DFT results

r²SCAN+rVV10 gives a surface O atom (bonded to 2 Al, and to Hf of the adsorbate; accepting an H bond from O; level with the adsorbate-free surface's top heavy atom) beside the adsorbed product of the step O-H* + HfI4 → O-HfI3* + HI on α-Al2O3 (0001) (hydroxylated, bridging OH: 15.3 nm⁻²) (at a coverage of 0.73/nm²) (remark: the product may have lower forms) a shortest O–Al bond of 1.83 angstrom, a length of the longest oxygen–aluminum bond of 1.95 angstrom, an O–Hf bond length to the adsorbate of 1.95 angstrom and a d(H···A) of the H-bond accepted from O of 2.23 angstrom.